* BN [F-43m], C on B's site next to O on N's site, charge -1, spin 1/2, about Cs symmetry, nucleus: B with 1 O at 1.52 Å, 2 N at 1.57 Å and 1 C at 1.58 Å, 1.58 Å from the atom with the most spin: r²SCAN on HSE06 geometries boron-11 quadrupole coupling constant (QCC) -1.68 MHz, atomic spin population (Voronoi partitioning) -0.008 electrons